Task: estimate the r2SCAN+U+rVV10 result for CrF3·2H2O (space group P21/c, No. 14).
Answer: distance to the next valence band of its spin 0.00 eV

Q: What does DFT-r2SCAN give for InAl4S7 (space group Pmn21)?
A: The mean Bader basin volume (In) is 29.6 Å³, the mean Bader basin volume (Al) is 5.2 Å³ and the mean Bader basin volume (S) is 33.9 Å³.

Task: estimate the DFT-r2SCAN result for Sr6Rh2Au (space group P-31m).
Answer: field gradient Vzz (Sr) 4.50 ×10²¹ V/m², field gradient's asymmetry (Sr) 0.76, quadrupole coupling size (Sr) 33.2 MHz, highest NQR line (Sr) 5.26 MHz, field gradient Vzz (Rh) -0.39 ×10²¹ V/m² and field gradient's asymmetry (Rh) 0.00

Q: What does DFT-r2SCAN give for Hf2Bi (space group C2/m, No. 12)?
A: The elastic constant (C46) is -2.5 GPa.

Task: estimate the r2SCAN+rVV10 result for Cs3Pr2ErTe6 (space group C2/m, No. 12).
Answer: electron density of states mass 1.2 m_e, effective density of conduction states at 300 K 3.5e+19 per cm³, distance to the next conduction band 0.25 eV, hole mass 0.56 m_e, hole density of states mass 1.1 m_e and effective density of valence states at 300 K 2.8e+19 per cm³

Task: estimate the DFT-r2SCAN result for Zr2Pd9Ge (space group P4/mmm).
Answer: electrons per atom (filled shells, Ge 4p) 2.6 and band centre from the Fermi level (filled shells, Ge 4p) -4.56 eV

Q: What does DFT-r2SCAN give for LaPdAgGe2 (space group I-4m2)?
A: The nearest neighbours (Ge–Ge) is 2.47 Å, the nearest neighbours (Ag–Ge) is 2.59 Å, the nearest neighbours (Pd–Ge) is 2.59 Å and the nearest neighbours (La–Ge) is 3.33 Å.

Task: estimate the DFT-r2SCAN result for Ni5Rh4 (space group I4/mmm, No. 139).
Answer: mean Bader charge (Ni) 0.14 e and mean Bader charge (Rh) -0.17 e

Q: What does DFT-r2SCAN give for Fe2Ni4Al27 (space group P1, No. 1)?
A: The mean Bader basin volume (Fe) is 33.6 Å³, the mean Bader basin volume (Ni) is 30.1 Å³ and the mean Bader basin volume (Al) is 11.2 Å³.

Task: estimate the DFT-r2SCAN result for Ta3W3Mo2 (space group Immm, No. 71).
Answer: states at Fermi level with spin-orbit coupling 0.45 per eV per atom

Q: What does DFT-r2SCAN give for V4Al2CN (space group P-3m1, No. 164)?
A: The permittivity at 633 nm (ε1) is 8.8 and the permittivity at 633 nm (ε2) is 12.

Q: What does DFT-r2SCAN give for HfNi7P2 (space group I4/mmm, No. 139)?
A: The absorption of a small sphere in water (400 to 700 nm) is 14 μm²/μm³ and the absorption of a small sphere in water (700 to 1350 nm) is 4.1 μm²/μm³.